Ta2AlO6 in P42/mnm, #136, gap: HSE06, wavelength: 589, thickness: 500 by r²SCAN with independent particles and HSE06's gap, at long wavelengths → index of refraction n(λ → ∞) at the independent-particle level 2.412, zero-frequency birefringence at the independent-particle level 0.606
Mg8V5O16 in P-1, gap: own, wavelength: 589, thickness: 50 by r²SCAN+U with independent particles and r²SCAN+U's gap, at long wavelengths → index of refraction n(λ → ∞) at the independent-particle level 2.13, zero-frequency birefringence at the independent-particle level 0.283
InNbO4 (indium niobate) in P2/c, #13, gap: HSE06, wavelength: 589, thickness: 500 by r²SCAN with independent particles and HSE06's gap, at long wavelengths → index of refraction n(λ → ∞) at the independent-particle level 2.13, zero-frequency birefringence at the independent-particle level 0.084
RaV13O18 in P1, gap: own, wavelength: 227, thickness: 500 by r²SCAN+U with independent particles and r²SCAN+U's gap, at long wavelengths → index of refraction n(λ → ∞) at the independent-particle level 3.02, zero-frequency birefringence at the independent-particle level 0.802
Sc2Se3O10 in P21/c, #14, gap: own, wavelength: 266, thickness: 500 by r²SCAN with independent particles and r²SCANh's gap, at long wavelengths → index of refraction n(λ → ∞) at the independent-particle level 1.82, zero-frequency birefringence at the independent-particle level 0.135
Ruddlesden–Popper Sn2Ba3O7, gap: own, wavelength: 589, thickness: 500 by r²SCAN with independent particles and r²SCANh's gap, at long wavelengths → index of refraction n(λ → ∞) at the independent-particle level 1.97, zero-frequency birefringence at the independent-particle level 0.022
TaAuMg2O6 in P21/m, #11, gap: HSE06, wavelength: 589, thickness: 500 by r²SCAN with independent particles and HSE06's gap, at long wavelengths → index of refraction n(λ → ∞) at the independent-particle level 2.21, zero-frequency birefringence at the independent-particle level 0.239
K3Lu(PO4)2 (potassium lutetium double phosphate) in P-3, #147, gap: HSE06, wavelength: 589, thickness: 500 by r²SCAN with independent particles and HSE06's gap, at long wavelengths → index of refraction n(λ → ∞) at the independent-particle level 1.612, zero-frequency birefringence at the independent-particle level 0.008
CuV2O6 in P-1, gap: HSE06, wavelength: 589, thickness: 500 by r²SCAN+U with independent particles and HSE06's gap, at long wavelengths → index of refraction n(λ → ∞) at the independent-particle level 2.20, zero-frequency birefringence at the independent-particle level 0.225
orthorhombic indium molybdate, gap: HSE06, wavelength: 589, thickness: 500 by r²SCAN with independent particles and HSE06's gap, at long wavelengths → index of refraction n(λ → ∞) at the independent-particle level 1.79, zero-frequency birefringence at the independent-particle level 0.006
InAuSe2 in I-42m, #121, gap: HSE06, wavelength: 248, thickness: 500 by r²SCAN with independent particles and HSE06's gap, at long wavelengths → index of refraction n(λ → ∞) at the independent-particle level 2.66, zero-frequency birefringence at the independent-particle level 0.051
IrAgF7 in Pnma, #62, gap: own, wavelength: 589, thickness: 500 by r²SCAN with independent particles and r²SCAN0's gap, at long wavelengths → index of refraction n(λ → ∞) at the independent-particle level 1.91, zero-frequency birefringence at the independent-particle level 0.401